First-principles data

Mg4Co [C2/c]; MS-PBEl; DOS within ~0.4 eV of E_F 0.447 states/eV per atom; spin polarization P close to the Fermi level -22.52 %; maximum local spin moment 1.306 μ_B
GeSi4C2 [Cm], Sn incorporated on the Si sublattice (Sn_Si) (site 5 of 8), 1 in 24; HSE06; DOS within ~0.4 eV of E_F 0.152 states/eV per atom
ScPt2Ag [I4/mmm], neutral vacant Pt site (Va_Pt), 32-atom cell; r²SCAN; DOS within ~0.4 eV of E_F 0.349 states/eV per atom
Mo9NiSi6 [C2], neutral Ni-on-Mo antisite (6-fold site), 32-atom cell; HSE06; DOS within ~0.4 eV of E_F 0.391 states/eV per atom
Ti3Ga [Pm-3n], Ge incorporated on the Ga sublattice (Ge_Ga), 1 in 8; r²SCAN; DOS within ~0.4 eV of E_F 1.266 states/eV per atom
K2AgCuF6 [I4/mmm], neutral vacant F site (Va_F), 30-atom cell; LDA; DOS within ~0.4 eV of E_F 0.308 states/eV per atom
Ag4Cu5 [P3m1], Au incorporated on the Ag sublattice (Au_Ag) (site 3 of 4), 6.25% Au; r²SCAN; DOS within ~0.4 eV of E_F 0.268 states/eV per atom
L12 NbRu3 [Pm-3m]; AM05; DOS within ~0.4 eV of E_F 1.124 states/eV per atom